Calculated properties

PBEsol predicts that HfSi3 (space group Cmcm) has a weighted surface energy of the Wulff shape of 1.45 J/m², a Wulff shape flatness of 1.09, a particle elongation (Gibbs–Wulff construction) of 1.03, a Wadell sphericity of the Wulff polyhedron of 0.94 and a nanoparticle formation energy (size 5 nm) of -0.255 eV/atom.